DFT results

## CaTiO3 (perovskite, 8 f.u. cell, 1 Ba in place of Ca, 1 Zr in place of Ti), SG P1, 1 SQS cell, unstressed, pc axes a ≤ b ≤ c
r²SCAN+rVV10 results
remark: not checked against measurements
a-axis lattice constant: 3.850 Å
cell length b: 3.889 Å
lattice parameter c: 3.893 Å
V per formula unit: 58.28 Å3